Calculated properties

At the r2SCAN+rVV10 level, GeCl2 on hydroxylated α-Al2O3(0001) with 15.3 bridging OH per nm² (adsorbed as the whole molecule, 0.73 per square nanometre) shows a shortest Ge-O bond length between adsorbate and surface of 2.05 Å, a shortest O-H···Cl hydrogen bond length, from surface H to acceptor Cl of 2.23 Å and a largest Ge-Cl bond length change upon adsorption of 0.142 Å.